First-principles data

Compound & Theory & Remark & Energy of substitutional C relative to the lowest-energy C configuration there [eV] & Relative stability of the C interstitial (energy above the lowest-energy C state there) [eV] \\
\hline
C diffusion along the Σ11 (113)[1-10] symmetric tilt grain boundary in bcc Mo & PBEsol & the same calculation in r2SCAN missed its lab check & 2.03 & 0.00 \\